Compound, Space group, Method, "Electrons per atom (filled shells, As 4p)", "Band centre from the valence band top (filled shells, As 4p) [eV]", "Electrons per atom (filled shells, O 2p)", "Band centre from the valence band top (filled shells, O 2p) [eV]"
BaCo(AsO4)2, "R-3, No. 148", r²SCAN+U, 1.2, -4.54, 5.0, -2.37